According to B2GP-PLYP-D3(BJ)//ωB97X-D3(BJ), the gas-phase ion-pair formation e⁻ + SeHBr → SeBr⁺ + H⁻ + e⁻ (remark: not checked against measurements) has a thermochemical threshold energy at 0 K of 11.42 eV.
At the r2SCAN meta-GGA level, an O atom (bonded to 2 In and 1 Ga; 2.65 Å from the defect) at an O vacancy holding two H (charge 0; as two H on metals; the missing O was bonded to 3 In; nearest metals In at 2.0 Å, In at 2.4 Å, In at 2.5 Å, In at 2.6 Å and In at 3.1 Å) in a-InGaZnO (In:Ga:Zn = 5:1:6) (remark: not checked against measurements; a learned potential made the glass; includes a lasting rearrangement of the glass; with the core hole its sign may differ) shows an initial-state O 1s binding-energy shift (relative to its element's mean in the defect-free film) of 0.00 eV and an initial-state O 1s binding-energy shift (relative to the same atom without the defect) of 0.26 eV.
At the HSE06-D3(BJ)//r²SCAN+rVV10 with a CCSD(T) cluster correction level, the reaction C2H4(g) → C2H4* (addition to dangling bonds; one C atom bonds to each site) at the two atoms of one dimer (bare Si and bare Si) on otherwise H-covered Si(001)-2×1 (2.36 nm² cell) (remark: not checked against measurements) shows an adsorption energy before reaction (negative if bound) of -0.50 eV and a reaction energy (from the separated reactants to the product) of -2.28 eV.
According to r2SCAN meta-GGA, one N atom replacing one O atom in amorphous Ga-Zn oxide (Ga:Zn atomic ratio 1:2) (charge +1, as N bonded to an O, with O bonded to Zn at 1.99 Å, Ga at 2.02 Å, and N bonded to Ga at 1.92 Å, Ga at 1.92 Å, Zn at 1.94 Å) (remark: a learned potential made the glass) has a O-N bond length of 1.504 Å, a highest harmonic wavenumber of the defect's atoms, with the host held of 818 cm-1, a Bader charge of that O of -0.88 e and a Bader charge of that N of -0.92 e.